Computed values

CaRhO6Cl (P312) was studied in SevenNet-0 (machine-learned potential), where its frequency of the lowest Γ-point optical mode (negative values denote imaginary frequencies) equals -204.2 cm^-1.
Within PET-OMat-S (machine-learned potential), CaCuGeSi2 (I4mm) is found to have a frequency of the lowest Γ-point optical mode (negative values denote imaginary frequencies) of 95.40 cm^-1.
Within optB86b-vdW, Au3In (Pm-3m) is found to have a frequency of the lowest Γ-point optical mode (negative values denote imaginary frequencies) of 51.04 cm^-1.
Within PET-MAD-S 1.6+D3(BJ) (machine-learned potential), FrNaHgS2 (I-4m2) is found to have a frequency of the lowest Γ-point optical mode (negative values denote imaginary frequencies) of 38.15 cm^-1.
Within GGA-PBEsol, VFePtPd (I-4m2) (remark: doubtful) is found to have a frequency of the lowest Γ-point optical mode (negative values denote imaginary frequencies) of 134.5 cm^-1.
TiV2Mn3 (P4/mmm) was studied in GGA-PBEsol, where its frequency of the lowest Γ-point optical mode (negative values denote imaginary frequencies) equals 120.1 cm^-1.
Within HSE06, Ca2NiPd (Fm-3m) (on the lattice of Ca2PtPd) (remark: doubtful: the cells may be in different spin or electronic states, so their differences needn't come from the stated change) is found to have a frequency of the lowest Γ-point optical mode (negative values denote imaginary frequencies) of 69.42 cm^-1.
zinc tungstate (P2/c) (+2% uniaxial strain along [010]) was studied in HSE06, where its frequency of the lowest Γ-point optical mode (negative values denote imaginary frequencies) equals 79.87 cm^-1.
Au2C (P63/mmc) (on the lattice of Au2B) was studied in r²SCAN, where its frequency of the lowest Γ-point optical mode (negative values denote imaginary frequencies) equals -38.45 cm^-1.
Ti4Cr (I4/m) (+3% biaxial strain in the (001) plane, other dimensions held) was studied in CHGNet 0.3.0 (machine-learned potential), where its frequency of the lowest Γ-point optical mode (negative values denote imaginary frequencies) equals 81.75 cm^-1.
Within GGA-PBEsol, Ni2CuAl (I4/mmm) is found to have a frequency of the lowest Γ-point optical mode (negative values denote imaginary frequencies) of 197.5 cm^-1, a basal-plane ρ_e-ph at 300 K of 5.911 uOhm cm, a c-axis electron-phonon resistivity at 300 K of 2.637 uOhm cm, a λ_ep of 0.128 and an electron MFP at 300 K of 24.39 nm.
NbNiSn (F-43m) (at 3 GPa) was studied in LDA, where its frequency of the lowest Γ-point optical mode (negative values denote imaginary frequencies) equals 206.3 cm^-1.